## orthorhombic Ni5HfB2 [Immm, orthorhombic]
r2SCAN results
width of hyperbolic range: 0.00 eV
mean interband ε2 from 800 to 2500 nm: 53

## Cu3Te4 [C2/m]
r²SCAN+rVV10 results
width of hyperbolic range: 0.00 eV
mean interband ε2 from 800 to 2500 nm: 32

## Au3In2Sb [Cmcm]
r2SCAN results
width of hyperbolic range: 0.00 eV
mean interband ε2 from 800 to 2500 nm: 62

## tetragonal AuPd3Yb2Si4 [P-4m2, tetragonal]
r2SCAN results
width of hyperbolic range: 0.00 eV
mean interband ε2 from 800 to 2500 nm: 38

## tetragonal FeCrLaC2 [I-4m2, tetragonal]
r2SCAN results
width of hyperbolic range: 0.00 eV
mean interband ε2 from 800 to 2500 nm: 31

## MgAgAl3 [P21/m]
r2SCAN results
width of hyperbolic range: 0.00 eV
mean interband ε2 from 800 to 2500 nm: 72

## tetragonal Pt3ScCa2Si4 [P-4m2, tetragonal]
r2SCAN results
width of hyperbolic range: 0.00 eV
mean interband ε2 from 800 to 2500 nm: 29

## tetragonal GaNi9V2 [P4/mmm, tetragonal]
r2SCAN results
width of hyperbolic range: 0.00 eV
mean interband ε2 from 800 to 2500 nm: 57